First-principles data

Task: estimate the r²SCAN+U result for thortveitite-type cadmium pyrovanadate.
Answer: formation energy -2.08 eV atom⁻¹

Task: estimate the r²SCAN result for monoclinic Ba2SrV2O8 (space group P21/m, No. 11).
Answer: formation energy -3.13 eV atom⁻¹

Q: What does r²SCAN+rVV10 give for monoclinic NaY2InS4 (space group P2/m, No. 10)?
A: The formation energy is -1.86 eV atom⁻¹.

Q: What does r²SCAN give for phenakite-type FLiBe?
A: The formation energy is -3.33 eV atom⁻¹.
As measured, Li2BeF4 (R-3) has a formation enthalpy of -544.18 kcal/mol, or -3.3711 eV/atom (298 K).